DFT results

At the PET-MAD-S 1.6+D3(BJ) (machine-learned potential) level, AlBNSb (space group P-6m2) shows a bulk modulus B_0 of 66 GPa. According to PBE+D3(BJ), GaAlO3 (space group Cm) (-1% (001) biaxial strain) (remark: doubtful) has a harmonic average of the effective mass of holes over crystal directions of 3.169 mₑ.